DFT results

Within DFT (r2SCAN), CrO3 [Ama2] is found to have a net spin moment of 0.00 μB per atom.